Calculated properties

Within ωB97M-V//r2SCAN+rVV10, the reaction [CH3S]* + Hf(NMe2)4 → NMe2* + [CH3S]Hf(NMe2)3 (Hf(NMe2)4 = tetrakis(dimethylamido)hafnium) at a full inhibitor layer of methanethiol (bound by MeSH + OH* → CH3S* + H2O; 3.3 per nm²) on amorphous HfO2 with 6.7 OH per nm² (1.19 nm² cell) (remark: not checked against measurements; one patch of a glass that a learned potential made; the separated products may be too high) is found to have a reaction energy (from the separated reactants to the separated products) of -0.09 eV.
the gas-phase reaction e + PtBr(CO) → Pt(CO) + Br⁺ + 2e was studied in PBE0-D3(BJ)//ωB97X-D3(BJ) (remark: not checked against measurements), where its thermochemical threshold energy at 0 K equals 14.48 eV.
N_i in 3C-silicon carbide in F-43m (most favourable atomic arrangement for each defect charge) was studied in r2SCAN meta-GGA (remark: not checked against measurements), where its relaxation volume (charge 0) equals 11.6 Å³, its slope of the formation energy with tensile biaxial strain in the (001) plane (charge 0, minimum over orientations) equals -319 meV/%, its slope of the formation energy with tensile biaxial strain in the (001) plane (charge 0, maximum over orientations) equals -26 meV/%, its slope of the formation energy with tensile strain under uniaxial stress along [110] (charge 0, minimum over orientations) equals -169 meV/% and its slope of the formation energy with tensile strain under uniaxial stress along [110] (charge 0, maximum over orientations) equals 2 meV/%.
Within HSE06 on r2SCAN geometries, an H atom (of a hydroxyl; nearest O at 0.980 and 1.85 Å; its O has Zn at 2.03 Å (which has 4 O), Zn at 2.09 Å (4 O), In at 2.15 Å (5 O)) at interstitial H (charge +1; as a hydroxyl; nearest metals Zn at 2.4 Å, In at 2.5 Å, Zn at 2.8 Å, Zn at 2.9 Å and Ga at 3.2 Å) in amorphous InGaZnO4 of low density (4.75 g/cm³) (remark: such values missed their lab check, which had only other elements; a learned potential made the glass; includes a lasting rearrangement of the glass) is found to have a quadrupole coupling C_Q of ²H of 0.252 MHz and a field-gradient asymmetry η of 0.06.